rev-vdW-DF2 run on (110) face of zinc-blende ZnS covered with one H2S per outermost zinc atom, with one in three molecules dissociated into SH and H, band of the scissor of SH2 bonded to Zn (3 modes per cell) at the reacting site before the step S-H* + MoO2Cl2 → S-MoO2Cl* + HCl, 1.2 nm² cell finished: intensity-weighted band center in the harmonic approximation = 1117 cm^-1
rev-vdW-DF2 run on *CH3CNC(CH2)CH2 → *CH2C(CH2)NCCH2 + *H on the Co/Si-terminated CoSi2(110) facet finished: C-H bond length in the transition state (breaking bond) = 1.54 Å, rigid-slab imaginary frequency at the first-order saddle point, given as a positive number = 814 cm^-1, q_Bader(ads) at the TS = -2.21 e, zero-point energy contribution to the forward activation barrier = -0.09 eV
PBE0-D3(BJ) on r2SCAN+rVV10 geometries run on amorphous InGaZnO4, reaction In-O + H2S → In-SH + H-O of one molecule with one In-O bond, at one 2.12 Å bond picked as typical, with the attacked In bonded to 5 O, and the leaving O to 4 In at angles of 90°, 99° and 117° to the bond (remark: a learned potential made the glass) finished: computed band gap E_g at Γ of the pristine host (no molecule present) = 3.24 eV, computed Γ-point electronic gap of the cell in the initial state (molecule in place, not yet reacted) = 3.00 eV
HSE06 on r2SCAN geometries run on an extra Rh atom in hydrogenated amorphous silicon carbonitride (SiCN:H) with 21% H, charge +1, Fermi level at mid-gap, mean over cells' lowest sites (remark: not checked against measurements; the glass is a bond-switching model; the guest binds to a flaw of the glass in some cells; the glass settled further in some cells) finished: E_sol vs. isolated Rh atom = -4.31 eV